DFT results

## Cd3 S5 Zn2 (C2, #5), (100) surface plane, 17.9 Å film
r2SCAN results
VBM depth below vacuum: 6.28 eV

## B2 C1 Rh2 Y1 (I4/mmm, #139), (100) surface plane, 9.4 Å film
HSEsol results
theoretical energy gap: 0.00 eV

## Cd5 Mg1 Te6 (Cm, #8), (010) surface plane, 6.9 Å film
HSE06 results
electron affinity χ: 3.45 eV

## Ge2 P3 Sb1 Zn2 (C2, #5)
r2SCAN results
average bond length from P to its 4 closest atoms: 2.369 angstrom
average bond length from Sb to its 4 closest atoms: 2.588 angstrom

## Cu3 Si1 Ti2 (P6_3/mmc, #194)
PBEsol+DMFT results
theoretical energy gap: 0.00 eV

## As1 Ga2 In4 N5 (P1, #1), Pb substitutional on Ga (4-fold site), 1 in 4
HSE06 results
substitution energy E_sub: 1.68 eV

## Cl2 Rb1 (I4/mmm, #139), (100) surface plane, 9.0 Å film
PBEsol results
surface formation energy: 0.25 J/m2

## Sb1 Ti3 (I4/mcm, #140), (101) surface plane, 4.6 Å film
r2SCAN results
density of states within about 0.2 eV of the Fermi energy: 0.940 states/eV per atom

## Ba1 Se4 Ti1 Zn1, (100)-oriented film, about 12 Å thick (on the ordered crystal's own axes), with Te for the outermost Se
PBEsol results
theoretical energy gap: 1.40 eV

## Cd1 Rh1 Y1 Zn3 (R3m, #160)
PBEsol results
formation energy from the elements: -0.38 eV/atom

## Al9 Co1 Mo1 Nb1 (P312, #149), Zn substitutional on Al (site 3 of 4), 1 in 27
r2SCAN+SOC results
substitution energy E_sub: 0.74 eV

## Ni3Ti-type TiPt3, Cd substitutional on Pt (site 1 of 2), 1 in 24
r2SCAN results
unit cell dimension a: 5.559 angstrom
unit-cell parameter c: 9.097 angstrom
⟨d_NN⟩ (dopant site, 12-fold coordination): 2.805 angstrom
relative change in mean atomic volume: 0.806 %

## In1 Mg2 Pt1 Sr1 (I4mm, #107), (100) surface plane, 10.9 Å film
PBEsol results
electron work function: 3.29 eV

## Hf3 Pd5 (P4/mmm, #123), (110) surface plane, 7.2 Å film
HSE06 results
electron work function: 4.09 eV

## PtNi4 (I4/m), (110) surface, 8.0 Å film
LDA results
density of states within about 0.2 eV of the Fermi energy: 1.829 states/eV per atom
spin polarization near the Fermi level: -63.45 %
largest local magnetic moment (spin contribution): 0.720 μB

## Ge2 O7 Sr1 Zr1 (C2, #5), Ga substitutional on Ge, 1 in 6
r2SCAN results
theoretical largest eigenvalue gap in the neighborhood of the Fermi level: 3.999 eV
theoretical gap between the highest occupied and lowest unoccupied levels: 0.608 eV

## Zn2SiO4 (R-3)
HSE06 results
remark: doubtful: it includes the strain energy of another functional's geometry
formation energy from the elements: -2.18 eV/atom
measured: formation enthalpy -1636.5 kJ/mol (willemite, 298 K)

## Hf2 Rh1 (Fd-3m, #227), Zr substitutional on Hf (6-fold site), 1 in 16
optB88-vdW results
density of states within about 0.4 eV of the Fermi energy: 0.917 states/eV per atom

## AuIn (P63/mmc), Hg substituting for In, 1 in 16
GAM results
density of states within about 0.4 eV of the Fermi energy: 0.422 states/eV per atom

## WPd4Au (Pmmm)
r2SCAN results
formation energy from the elements: -0.09 eV/atom

## Ag2 Ca3 (P4/mbm, #127)
PET-OMat-S (machine-learned potential) results
elastic constant C44: 19.08 GPa
Poisson's ratio ν_H in the Hill approximation: 0.299
isotropic aggregate V_P: 3.517 km s⁻¹
transverse wave speed c_T in a polycrystalline solid: 1.882 km s⁻¹
Θ_D (elastic): 203.0 K

## Se2 Ta1 Te2 Zr1 (P-3m1, #164), neutral Ta antisite on the Te site, 24-atom cell
r2SCAN-L results
density of states within about 0.4 eV of the Fermi energy: 0.455 states/eV per atom

## Au1 Mo1 Ti2 (P4/mmm, #123), (110) surface plane, 4.5 Å film
HSEsol results
density of states within about 0.2 eV of the Fermi energy: 0.563 states/eV per atom

## Bi2 S4 Sr1 (R-3m, #166), Pb substitutional on Bi, 1 in 8
rMGGAC results
theoretical largest eigenvalue gap in the neighborhood of the Fermi level: 1.437 eV
theoretical gap between the highest occupied and lowest unoccupied levels: 0.165 eV

## B3 N6 Na1 Sr4 (Im-3m, #229), neutral Na self-interstitial, 28-atom cell, from the pure elements
HSE06 results
remark: doubtful: it includes the strain energy of another functional's geometry
defect formation energy: 4.11 eV

## Ca1 La2 O6 Zr1 (P2_1/c, #14)
MACE-MPA-0 (machine-learned potential) results
remark: without LO-TO splitting
highest optical phonon frequency at Γ: 622 cm⁻¹

## Ru5 Sn1 Ti4 (P4/mmm, #123)
PBEsol results
formation energy from the elements: -0.64 eV/atom

## Re3Cl8F (Cm), far pair
SevenNet-0 (machine-learned potential) results
remark: doubtful: it includes the strain energy of another functional's geometry
pairwise interaction energy ΔE_int (positive = repulsive): -0.160 eV

## Cu1 Ga1 N1 Sr1 (P4/nmm, #129), (100) surface plane, 3.7 Å film
PET-OMat-S (machine-learned potential) results
surface formation energy: 0.74 J/m2

## Ru1 Sn1 Ti1 V1 (F-43m, #216), (110) surface plane, 11.1 Å film
HSE12s results
remark: doubtful: it includes the strain energy of another functional's geometry
surface formation energy: 2.13 J/m2

## Fe7 Ir1 (P4/mmm, #123), Ru substitutional on Ir, 1 in 4
PBEsol results
density of states within about 0.4 eV of the Fermi energy: 0.918 states/eV per atom
spin polarization near the Fermi level: 22.99 %
total magnetic moment per cell: 68.99 μB
largest local magnetic moment (spin contribution): 2.467 μB

## Bi1 O3 Sc1 (P-1, #2), neutral Sc antisite on the Bi site, 30-atom cell, from the pure elements
HSE06 results
remark: doubtful: it includes the strain energy of another functional's geometry
defect formation energy: -5.79 eV